## tetragonal LuCoBN in P4/nmm
HSE06 results
cell volume per atom: 10.6 A^3/atom

## tetragonal YRhAu2 in I4/mmm
BEEF-vdW results
cell volume per atom: 19.0 A^3/atom

## hexagonal Mg4IrAgGe2 in P-6m2
r²SCAN+SOC results
cell volume per atom: 18.1 A^3/atom

## rhombohedral Be2Mg2Se3Te in R3m, -2% uniaxial strain along [1-100]
PBEsol results
cell volume per atom: 22.5 A^3/atom

## rhombohedral Cd3S2Se in R3m
LDA results
cell volume per atom: 25.4 A^3/atom

## monoclinic InGaAl2P3As in Cm
WC results
cell volume per atom: 22.2 A^3/atom

## BaRuSb in P4/nmm
MACE-MPA-0 (machine-learned potential) results
cell volume per atom: 28.5 A^3/atom

## tetragonal Mg2CdZnTe4 in P-4m2, at 1.5 GPa
rMS-RPBEl results
cell volume per atom: 32.4 A^3/atom